Simulation summary

Compound & System & Theory & Remark & Result \\
\hline
unsupported (110) slab of rutile TiO$_2$ (space group P42/mnm) containing 6 cation layers & unpassivated slab, 2×1 in-plane supercell, 1 Ge in place of Ti per 38 Å², dopants in the outermost cation plane & one-shot HSE06 on r2SCAN+rVV10 orbitals and geometries & not checked against measurements; the k-mesh can miss a band edge & ionisation potential of the dopant-side surface 8.33 eV; ionization energy at the surface far from the dopants 8.31 eV \\
a free-standing (100) film of 8 cation layers cut from tetragonal (P42/nmc) Hf0.5Zr0.5O2 & indexed on a 3.6 × 3.6 × 5.2 Å cell, Hf and Zr in alternate planes, with 1 × (O replaced by NH) on each face per 37 Å² cell & r2SCAN+rVV10 & not checked against measurements; it may have no barrier to the lower form; sensitive to the arrangement of H; only metastable; the k-mesh can miss a band edge & ionisation energy I (mean of top and bottom faces) 5.93 eV; mean of the top- and bottom-surface EAs 1.89 eV; theoretical energy band gap (counting any surface states) 4.04 eV \\
β-Ga$_2$O$_3$(001) slab in vacuum (5 cation layers, bulk space group C2/m) & pristine surface, indexed using lattice parameters 12.2, 3.0 and 5.8 Å & one-shot HSE06 on r2SCAN+rVV10 orbitals and geometries & this method missed its lab check; the k-mesh can miss a band edge & bulk-referenced ionization potential on the side with the higher vacuum level 10.52 eV \\
vacuum-separated HfO$_2$ (001) slab containing 6 cation layers and constructed from the monoclinic structure (space group P21/c) & 2x1 cell, bare film, Sm-doped at 2 Hf sites with 1 O vacancy, cell area 53 Å², dopants in the 2nd cation layer & one-shot HSE06 on r2SCAN+rVV10 orbitals and geometries & not checked against measurements; includes a move of the O vacancy to the surface; the k-mesh can miss a band edge; 4f levels left out & ionisation potential of the dopant-side surface 7.06 eV; ionization energy at the surface far from the dopants 8.18 eV; dopant-side electron affinity 2.52 eV; E$_{vac}$ − E$_{CBM}$ at the far surface 3.64 eV; theoretical energy band gap (counting any surface states) 4.54 eV \\
a free-standing (010) film of 6 cation layers cut from polar orthorhombic (Pca21) ZrO2 & polar axis c, with 2 HF taken up on each face per 27 Å² cell & one-shot HSE06 on r2SCAN+rVV10 orbitals and geometries & this method missed its lab check; sensitive to the arrangement of H; the k-mesh can miss a band edge & ionization energy (IE) from the bulk VBM to the mean vacuum level of the two faces 8.66 eV \\
free-standing (001) slab of polar orthorhombic (Pca21) ZrO$_2$ with 6 cation layers & polarization along c, 1×2 surface cell, positive and negative polar surfaces bearing 2 OH⁻ and 2 H⁺ respectively, La-doped (2 on Zr sites, with 1 O vacancy, per 53 Å² cell), dopants in the surface cation layer on the positive side & r2SCAN+rVV10 & not checked against measurements; sensitive to the arrangement of H; the k-mesh can miss a band edge & ionisation energy of the positively polarised face 6.09 eV; ionization energy of the negative polar surface 5.49 eV; EA (positive polar face) 2.29 eV; E$_{ea}$ (negatively polarised face) 1.69 eV; theoretical energy band gap (counting any surface states) 3.80 eV \\
a free-standing (110) film of 6 cation layers cut from rutile (P42/mnm) TiO2 & 2×1 cell, bare, doped with 2 N for O and 1 O vacancy per 38 Å² cell, dopants in the second cation layer & r2SCAN+rVV10 & not checked against measurements; the k-mesh can miss a band edge & ionisation potential of the dopant-side surface 6.50 eV; ionization energy at the surface far from the dopants 7.52 eV; dopant-side electron affinity 4.68 eV; E$_{vac}$ − E$_{CBM}$ at the far surface 5.69 eV; theoretical energy band gap (counting any surface states) 1.82 eV \\
free-standing (101) slab of polar orthorhombic (Pca21) HfO$_2$ with 8 cation layers & bulk P along [001], HF surface density of 3 per 36 Å² on each of the two faces & r2SCAN+rVV10 & the same calculation in HSE06 missed its lab check; it may have no barrier to the lower form; sensitive to the arrangement of H; only metastable; the k-mesh can miss a band edge & bulk-referenced IP on the positive side of the polarization 5.90 eV \\
free-standing (001) slab of polar orthorhombic (Pca21) ZrO$_2$ with 6 cation layers & c-polar, 1×2 cell, 2 OH⁻ on the +P face and 2 H⁺ on the −P face, 1 Al-for-Zr and 1 F-for-O per 53 Å² cell, dopants in the surface cation layer at the +P end & one-shot HSE06 on r2SCAN+rVV10 orbitals and geometries & not checked against measurements; sensitive to the arrangement of H; the k-mesh can miss a band edge & ionisation energy of the positively polarised face 7.50 eV; ionization energy of the negative polar surface 6.68 eV; EA (positive polar face) 2.12 eV; E$_{ea}$ (negatively polarised face) 1.29 eV; theoretical energy band gap (counting any surface states) 5.38 eV \\
P-3m1 hexagonal La$_2$O$_3$ (0001) film, free-standing, 4 cation layers & Miller indices referred to a 3.9 × 3.9 × 6.1 Å cell, 2×2 surface cell, 3 HF adsorbed per 53 Å² cell on each surface & one-shot HSE06 on r2SCAN+rVV10 orbitals and geometries & not checked against measurements; the film left that phase as it relaxed, and what it became depends on the search; the phase may yet survive in DFT; sensitive to the arrangement of H; the k-mesh can miss a band edge & ionisation energy I (mean of top and bottom faces) 5.78 eV; mean of the top- and bottom-surface EAs 0.81 eV; theoretical energy band gap (counting any surface states) 4.96 eV \\
vacuum-separated ZrO$_2$ (-111) slab containing 6 cation layers and constructed from the monoclinic structure (space group P21/c) & unterminated, 1 Nb on Zr sites and 1 N on O sites per 44 Å² cell, dopants in the surface cation layer & one-shot HSE06 on r2SCAN+rVV10 orbitals and geometries & not checked against measurements; the k-mesh can miss a band edge & ionisation potential of the dopant-side surface 7.44 eV; ionization energy at the surface far from the dopants 7.59 eV; dopant-side electron affinity 2.64 eV; E$_{vac}$ − E$_{CBM}$ at the far surface 2.79 eV; theoretical energy band gap (counting any surface states) 4.80 eV \\
unsupported (101) slab of rutile GeO$_2$ (space group P42/mnm) containing 6 cation layers & 1 O per face swapped for 2 F each, both faces, 2×1 cell of area 46 Å² & one-shot HSE06 on r2SCAN+rVV10 orbitals and geometries & not checked against measurements; the k-mesh can miss a band edge & ionisation energy I (mean of top and bottom faces) 10.28 eV; mean of the top- and bottom-surface EAs 6.21 eV; theoretical energy band gap (counting any surface states) 4.06 eV \\
freestanding Hf$_{0.5}$Zr$_{0.5}$O$_2$ membrane with (101) faces and 6 cation layers, derived from the tetragonal P42/nmc polymorph & Miller indices w.r.t. a = 3.6, b = 3.6, c = 5.2 Å, alternating Hf/Zr planes, clean, 1 V_O and 1 Zn_Hf per 45 Å², subsurface dopants (cation layer 2) & one-shot HSE06 on r2SCAN+rVV10 orbitals and geometries & not checked against measurements; the doped film is only metastable; the k-mesh can miss a band edge & ionisation potential of the dopant-side surface 6.97 eV; ionization energy at the surface far from the dopants 7.89 eV; dopant-side electron affinity 1.39 eV; E$_{vac}$ − E$_{CBM}$ at the far surface 2.32 eV; theoretical energy band gap (counting any surface states) 5.57 eV \\
a free-standing (110) film of 6 cation layers cut from rutile (P42/mnm) TiO2 & 2×1 cell, bare, doped with 1 Ca for Ti and 1 O vacancy per 38 Å² cell, dopants in the outermost cation layer & one-shot HSE06 on r2SCAN+rVV10 orbitals and geometries & not checked against measurements; the k-mesh can miss a band edge & ionisation potential of the dopant-side surface 7.30 eV; ionization energy at the surface far from the dopants 8.32 eV \\
unsupported (10-10) nanosheet of 6 cation layers taken from the wurtzite polymorph of GaN (P6_3mc) & 1 In_Ga in a bare 2×1 cell of 33 Å², dopants in the innermost layers & r2SCAN+rVV10 & not checked against measurements; the k-mesh can miss a band edge & ionisation potential referenced to the higher of the two faces' vacuum levels 5.92 eV; lower of the two faces' vacuum levels minus the valence band edge energy 5.82 eV; electron affinity referenced to the higher of the slab's two vacuum levels 4.05 eV; electron affinity E$_{ea}$ of the termination with the lower vacuum energy 3.95 eV; theoretical energy band gap (counting any surface states) 1.87 eV \\
self-standing CeO$_2$(110) film of 8 cationic layers derived from the bulk Fm-3m fluorite structure & under +2% biaxial strain, clean surfaces & one-shot HSE06 on r2SCAN+rVV10 orbitals and geometries & this method missed its lab check; the k-mesh can miss a band edge & ionization energy (IE) from the bulk VBM to the mean vacuum level of the two faces 6.05 eV \\
a free-standing (100) film of 6 cation layers cut from β (C2/m) Ga2O3 & indexed on a 12.2 × 3.0 × 5.8 Å cell, 2×1 cell, bare, doped with 1 Sn for Ga and 1 N for O per 35 Å² cell, dopants in the middle layers & r2SCAN+rVV10 & not checked against measurements; the k-mesh can miss a band edge & ionisation potential referenced to the higher of the two faces' vacuum levels 7.14 eV; lower of the two faces' vacuum levels minus the valence band edge energy 6.97 eV; electron affinity referenced to the higher of the slab's two vacuum levels 4.58 eV; electron affinity E$_{ea}$ of the termination with the lower vacuum energy 4.41 eV; theoretical energy band gap (counting any surface states) 2.56 eV \\
vacuum-separated ZrO$_2$ (-111) slab containing 6 cation layers and constructed from the monoclinic structure (space group P21/c) & bare film, 1 Zr replaced by Ce per 44 Å², dopants one cation layer below the surface & r2SCAN+rVV10 & not checked against measurements; the k-mesh can miss a band edge & ionisation potential of the dopant-side surface 6.83 eV; ionization energy at the surface far from the dopants 6.85 eV; dopant-side electron affinity 4.80 eV; E$_{vac}$ − E$_{CBM}$ at the far surface 4.81 eV; theoretical energy band gap (counting any surface states) 2.03 eV \\
unsupported (0001) nanosheet of 6 cation layers taken from the wurtzite polymorph of AlN (P6_3mc) & 2×2 cell, with 1 × (F⁻ added on the positive face and H⁺ added on the negative face) per 33 Å² cell, faces named by its polarization as cut & one-shot HSE06 on r2SCAN+rVV10 orbitals and geometries & not checked against measurements; the film left that phase as it relaxed, and what it became depends on the search; sensitive to the arrangement of H; the k-mesh can miss a band edge & ionisation energy of the positively polarised face 8.34 eV; ionization energy of the negative polar surface 4.51 eV; EA (positive polar face) 5.06 eV; E$_{ea}$ (negatively polarised face) 1.24 eV; theoretical energy band gap (counting any surface states) 3.28 eV \\
free-standing (001) slab of polar orthorhombic (Pca21) ZrO$_2$ with 6 cation layers & polarization along c, 1×2 surface cell, positive and negative polar surfaces bearing 2 OH⁻ and 2 H⁺ respectively, Y-doped (2 on Zr sites, with 1 O vacancy, per 53 Å² cell), dopants in the surface cation layer on the positive side & r2SCAN+rVV10 & not checked against measurements; includes a lasting rearrangement of the host; sensitive to the arrangement of H; the k-mesh can miss a band edge & ionisation energy of the positively polarised face 6.65 eV; ionization energy of the negative polar surface 5.54 eV; EA (positive polar face) 2.82 eV; E$_{ea}$ (negatively polarised face) 1.70 eV; theoretical energy band gap (counting any surface states) 3.84 eV \\
unsupported (11-20) nanosheet of 10 cation layers taken from the wurtzite polymorph of GaN (P6_3mc) & after adsorption of 3 H$_2$O per 29 Å² on each of the two surfaces & one-shot HSE06 on r2SCAN+rVV10 orbitals and geometries & not checked against measurements; sensitive to the arrangement of H; the k-mesh can miss a band edge & ionisation energy I (mean of top and bottom faces) 6.37 eV; mean of the top- and bottom-surface EAs 2.79 eV \\
unsupported (110) slab of rutile SnO$_2$ (space group P42/mnm) containing 6 cation layers & 2×1 surface cell, unpassivated surfaces, 2 In_Sn and 1 V_O per 43 Å² supercell, dopants in the central layers of the slab & one-shot HSE06 on r2SCAN+rVV10 orbitals and geometries & not checked against measurements; the k-mesh can miss a band edge & ionisation energy I (mean of top and bottom faces) 8.64 eV; mean of the top- and bottom-surface EAs 6.43 eV; theoretical energy band gap (counting any surface states) 2.21 eV \\
free-standing (001) slab of polar orthorhombic (Pca21) Hf$_{0.5}$Zr$_{0.5}$O$_2$ with 6 cation layers & P along c, Hf/Zr alternating planes, 1×2, +P face capped with 2 OH⁻ and −P face with 2 H⁺, 1×Be_Hf and 1×V_O per 53 Å² cell, dopants in the topmost cation layer at the H⁺-capped −P face & r2SCAN+rVV10 & not checked against measurements; includes a lasting rearrangement of the host; sensitive to the arrangement of H; the k-mesh can miss a band edge & ionisation energy of the positively polarised face 6.78 eV; ionization energy of the negative polar surface 6.12 eV; EA (positive polar face) 2.64 eV; E$_{ea}$ (negatively polarised face) 1.98 eV; theoretical energy band gap (counting any surface states) 4.14 eV \\
freestanding Hf$_{0.5}$Zr$_{0.5}$O$_2$ membrane with (101) faces and 6 cation layers, derived from the tetragonal P42/nmc polymorph & Miller indices w.r.t. a = 3.6, b = 3.6, c = 5.2 Å, alternating Hf/Zr planes, clean, 1 V_O and 2 Dy_Hf per 45 Å², subsurface dopants (cation layer 2) & one-shot HSE06 on r2SCAN+rVV10 orbitals and geometries & not checked against measurements; the k-mesh can miss a band edge; 4f levels left out & ionisation potential of the dopant-side surface 6.77 eV; ionization energy at the surface far from the dopants 7.89 eV; dopant-side electron affinity 1.53 eV; E$_{vac}$ − E$_{CBM}$ at the far surface 2.64 eV; theoretical energy band gap (counting any surface states) 5.25 eV \\